First-principles data

Task: estimate the LAK result for O on N's site in a stack of amorphous ZrO2 between TiN(001) electrodes with 5.2 more O per nm² (in the electrode's outer plane at interface 1, at a site bonded to 5 Ti, 8.6×10¹³ per cm²) (remark: one site in one model; only its sign was checked against measurements).
Answer: change in electron barrier height, ΔΦB,n (positive = higher EWF) -0.03 eV